Crystal & Space group & Functional & Vibrational free energy (50 K) [meV/atom] & Vibrational free energy (100 K) [meV/atom] & Vibrational free energy (200 K) [meV/atom] & Vibrational free energy (298 K) [meV/atom] & Vibrational free energy (600 K) [meV/atom] & Vibrational free energy (1000 K) [meV/atom] \\
\hline
Cu₂In₂SSe₃ & C2, #5 & r2SCAN meta-GGA & 27 & 21 & -2 & -36 & -185 & -441 \\
β-CrHgO₄ & - & r2SCAN meta-GGA & 66 & 62 & 47 & 24 & -83 & -278 \\
calcium ferrite-type Al₂CaO₄ & - & r2SCAN meta-GGA & 82 & 82 & 78 & 68 & 5 & -132 \\
HO₄PSn & P2₁/c, #14 & r²SCAN+rVV10 & 113 & 111 & 101 & 86 & 8 & -143 \\
Mg₃Nb₂O₈ & C2/m, #12 & r2SCAN meta-GGA & 73 & 72 & 65 & 52 & -26 & -183 \\
MgO₄Se & Pnma, #62 & r2SCAN meta-GGA & 78 & 77 & 69 & 53 & -26 & -186 \\
N₂Sr₂Zn & I4/mmm, #139 & r2SCAN meta-GGA & 46 & 43 & 27 & 3 & -113 & -325 \\
Al₂Br₇K & P2₁/c, #14 & r²SCAN+rVV10 & 25 & 16 & -14 & -55 & -223 & -505 \\
Al₄C₄Hf & P3̄m1, #164 & r2SCAN meta-GGA & 83 & 82 & 77 & 65 & -3 & -147 \\
SmBO3 & P-1 & r2SCAN meta-GGA & 93 & 91 & 83 & 68 & -9 & -162 \\
CaAgScF6 & P42nm & r2SCAN meta-GGA & 44 & 40 & 24 & -1 & -120 & -334 \\
CsO₈S₂V & P3̄, #147 & r²SCAN+U & 90 & 87 & 77 & 60 & -24 & -186 \\
FeTi2O5 & Cmcm & r²SCAN+U & 69 & 68 & 61 & 46 & -34 & -196 \\
double perovskite Ba₂MgMoO₆ & - & r2SCAN meta-GGA & 60 & 58 & 47 & 29 & -65 & -246 \\
BiGaIn₂S₆ & P2₁/m, #11 & r²SCAN+rVV10 & 35 & 31 & 13 & -16 & -146 & -377 \\
beta-MoSi₂ & P6₂22, #180 & r2SCAN meta-GGA & 54 & 54 & 46 & 29 & -59 & -235 \\